Simulation summary

Nb2TiMo (C2/m, No. 12) was studied in LDA (VWN), where its near-Fermi-level density of states (DOS, window half-width ≈ 0.2 eV) equals 1.294 states/eV per atom and its Fermi velocity averaged over the Fermi surface equals 4.366 10⁵ m/s.
Within r²SCAN, Cd3HgSSeTe2 (Amm2, No. 38) is found to have a ΔHf of -0.53 eV per atom.